Simulation summary

FeNi<sub>3</sub> (I4/mmm), Cu replacing Fe (Cu<sub>Fe</sub>), Cu doping level: 20% by r2SCAN → electronic density of states near the Fermi level (within about 0.4 eV) 0.823 states/eV per atom, spin polarization P close to the Fermi level -65.12 %, total spin magnetic moment of the cell 21.98 μ_B, highest spin magnetic moment among all atomic sites 3.083 μ_B
Zr<sub>3</sub>CN (R3c) by rSCAN → electronic density of states near the Fermi level (within about 0.4 eV) 0.596 states/eV per atom